Simulation summary

* Ti2GeN in P63/mmc: MS-PBEl ΔEf -1.2 eV atom⁻¹